{"compound": "LaYOs4", "space_group": "F-43m", "system": "1 + 1 superlattice", "method": "PBEsol", "bulk modulus [GPa]": 212}
{"compound": "HfZrNi2Cu2Al2", "space_group": "P-3m1", "system": "2 + 2 superlattice", "method": "r2SCAN", "E_form [eV/atom]": -0.52}
{"compound": "orthorhombic NiGe2", "space_group": "Pnnm", "method": "RPA@r²SCAN", "E_form [eV/atom]": -0.05}
{"compound": "rhombohedral GaRhMo3V3", "space_group": "R-3", "system": "2 + 2 superlattice", "method": "PET-OMat-S (machine-learned potential)", "bulk modulus [GPa]": 203}
{"compound": "monoclinic TiHfCa2Sb4", "space_group": "P21/m", "system": "2 + 2 superlattice", "method": "r²SCAN-L", "density of electronic states g(E) within roughly 0.4 eV on either side of the Fermi level [states/eV per atom]": 0.361}
{"compound": "tetragonal Cu3CoCd2Mg2", "space_group": "P4/mmm", "system": "2 + 2 superlattice", "method": "PBEsol", "density of electronic states g(E) within roughly 0.4 eV on either side of the Fermi level [states/eV per atom]": 0.501, "spin polarization near the Fermi level [%]": -29.31, "magnetocrystalline anisotropy energy E_MCA (positive favors an easy axis) [meV per atom]": 0.010, "magneto-crystalline anisotropy energy (MAE) per volume (positive values favour an easy axis) [MJ/m³]": 0.105, "orbital contribution to the magnetic moment of the most magnetic element [μB]": 0.114, "GH [GPa]": 33.56}
{"compound": "monoclinic TaMoO4", "space_group": "P2/m", "method": "r²SCAN+D3(BJ)", "mean atomic volume [Å³/atom]": 12.9}
{"compound": "Ta5Cu", "space_group": "P4/mmm", "method": "LDA", "density of electronic states g(E) within roughly 0.4 eV on either side of the Fermi level [states/eV per atom]": 1.028}
{"compound": "orthorhombic SnGaLa6Mg4", "space_group": "Cmmm", "system": "2 + 2 superlattice", "method": "PBEsol", "density of electronic states g(E) within roughly 0.4 eV on either side of the Fermi level [states/eV per atom]": 0.886}
{"compound": "monoclinic Pt2Ir2PdV", "space_group": "Cm", "system": "2 + 2 superlattice", "method": "HSE06", "mean atomic volume [Å³/atom]": 14.2}
{"compound": "tetragonal AgCuRu2Mg4", "space_group": "P4/mmm", "system": "2 + 2 superlattice", "method": "rMS-RPBEl", "density of electronic states g(E) within roughly 0.4 eV on either side of the Fermi level [states/eV per atom]": 0.481}
{"compound": "monoclinic La2Se3", "space_group": "P21/m", "method": "r2SCAN", "mean atomic volume [Å³/atom]": 30.6}